First-principles data

| compound | space group | method | remark | E_form [eV atom⁻¹] |
|---|---|---|---|---|
| InAl4Sb5 | I-4 | r²SCAN+D3(BJ) | doubtful: it includes the strain energy of another functional's geometry | -0.23 |
| K2SiCl6 | Fm-3m, no. 225 | DFT (PBEsol) | - | -1.59 |